DFT-r2SCAN run on Ti diffusion in bulk fcc Al (remark: this method missed its lab check) finished: migration barrier of the pair of substitutional Ti and a vacancy on Al sites = 1.68 eV